{"formula": "parallel bilayer of MoSi2N4 with its upper layer shifted 5/12 of the cell's long diagonal from AbBcBbA AbBcBbA stacking", "case": "at -2% biaxial strain, sites lettered from the bottom, anions in capitals, AbBcBbA BcCaCcB is at 1/3", "xc": "r²SCAN+rVV10", "remark": "not checked against measurements", "energy relative to AbBcBbA BcCaCcB stacking [meV per unit cell]": 5.90, "vertical distance between the nearest atomic planes of adjacent layers [angstrom]": 3.030, "potential step (top vacuum minus bottom vacuum) [mV]": 69.9}